Calculated properties

## Nb4N3 (I4/mmm), O trapped at a vacancy of N, the lowest of the inequivalent N sites, O next to 6 Nb
r²SCAN results
O LVM energy (lowest of 3 modes, fixed host): 46 meV
second-lowest of the three local vibrational mode energies of O (host atoms fixed): 46 meV
highest O vibrational frequency ħω in the rigid-lattice approximation: 53 meV